Calculated properties

La2NP [R-3m], +1% biaxial strain in the (0001) plane / PBEsol+D3(BJ) (remark: doubtful) / near-Fermi-level density of states (DOS, window half-width ≈ 0.2 eV) 0.108 states/eV per atom
rhombohedral NiAgAsBr [No. 160], at 4.5 GPa / DFT (PBE) / near-Fermi-level density of states (DOS, window half-width ≈ 0.2 eV) 0.615 states/eV per atom / mean Fermi velocity ⟨vF⟩ 3.454 10⁵ m/s
trigonal Ga2InSb2As [No. 156], +0.5% biaxial strain in the (11-20) plane / DFT (PBEsol) / near-Fermi-level density of states (DOS, window half-width ≈ 0.2 eV) 0.086 states/eV per atom / E(ε) − E(0) 0.393 meV atom⁻¹ / average in-plane normal stress (+ tensile, − compressive) 0.480 GPa
hexagonal TaSiC2 [No. 186] / r2SCAN meta-GGA / near-Fermi-level density of states (DOS, window half-width ≈ 0.2 eV) 0.342 states/eV per atom
rhombohedral Zn2AsF [No. 160] / PBE+D3 / near-Fermi-level density of states (DOS, window half-width ≈ 0.2 eV) 0.041 states/eV per atom
titanium mononitride, +3% shear strain between [001] and [110] / rev-vdW-DF2 / near-Fermi-level density of states (DOS, window half-width ≈ 0.2 eV) 0.418 states/eV per atom / mean Fermi velocity ⟨vF⟩ 7.034 10⁵ m/s / E(ε) − E(0) 4.420 meV atom⁻¹ / shear stress 4.996 GPa
AgNiPdSn [P3m1] / revPBE (remark: doubtful) / near-Fermi-level density of states (DOS, window half-width ≈ 0.2 eV) 0.683 states/eV per atom
orthorhombic RuWO4 [No. 65], +2% biaxial strain in the (010) plane, other dimensions held / rev-vdW-DF2 / near-Fermi-level density of states (DOS, window half-width ≈ 0.2 eV) 0.494 states/eV per atom
cubic NbSnLaKO6 [No. 216], at 2.5 GPa / DFT (PBE) / near-Fermi-level density of states (DOS, window half-width ≈ 0.2 eV) 0.648 states/eV per atom
tetragonal Cu2Pt [No. 139] / DFT (PBEsol) / near-Fermi-level density of states (DOS, window half-width ≈ 0.2 eV) 0.391 states/eV per atom / mean Fermi velocity ⟨vF⟩ 7.592 10⁵ m/s
1T-TaS2 [P-3m1] / r²SCAN+rVV10 / near-Fermi-level density of states (DOS, window half-width ≈ 0.2 eV) 0.494 states/eV per atom / mean Fermi velocity ⟨vF⟩ 5.399 10⁵ m/s
HTiS2 [Cmcm] / r2SCAN meta-GGA / near-Fermi-level density of states (DOS, window half-width ≈ 0.2 eV) 0.394 states/eV per atom